Simulation summary

[GGA-PBEsol] GaNSc3 [Pm-3m, #221]: volume = 16 Å³ per atom